* BaPbLu4O8 in Amm2: DFT-r2SCAN calculated smallest direct gap 3.408 eV
* rhombohedral WRu₃Ge₄ in R3, #146: SevenNet-l3i5 (machine-learned potential) formation energy -0.2 eV per atom
* triclinic Cd₄Zn₂Se₂Te₃S in P1, #1: DFT-PBEsol volume 28 Å³ per atom
* rhombohedral BAl₆N₆As in R3m, #160: DFT-r2SCAN density 3.406 g/cm³, mean distance to the nearest neighbour 1.854 Å, lattice constant a 3.000 Å, lattice constant c 62.25 Å, mean distance from the N site to its first shell of neighbours 1.841 Å
* AlB2-type TiB2 in P6/mmm: DFT-PBEsol density of states within about 0.4 eV of the Fermi level 0.136 states/eV per atom
* trigonal VMo₂S₅Se in P3m1, #156: r2SCAN+D3(BJ) magnetic moment 0.1 μB per atom
* delafossite copper indium oxide in R-3m, #166, under uniaxial strain of +0.75% in the [11-20] direction: DFT-r2SCAN energy relative to the unstrained cell 0.334 meV/atom, uniaxial stress, positive in tension 1.044 GPa
* trigonal AgAlSe₂ (silver aluminum selenide) in P3m1, #156, under uniaxial strain of -0.75% in the [1-100] direction: evGW0@r2SCAN calculated smallest direct gap 2.204 eV; vs lab value: unstrained AgAlSe2 (chalcopyrite, I-42d): band gap = 2.55 eV
* tetragonal Ba₂InO₄ in I4/mmm, #139: vdW-DF2 formation energy -2.4 eV per atom
* CaZnSiTe4 in I-4: AM05 volume 32 Å³ per atom
* trigonal V₄Au₂CN in P-3m1, #164: N12 formation energy -0.5 eV per atom
* Hf3Rh2Pt in P4/mmm: DFT-PBEsol bulk modulus 192 GPa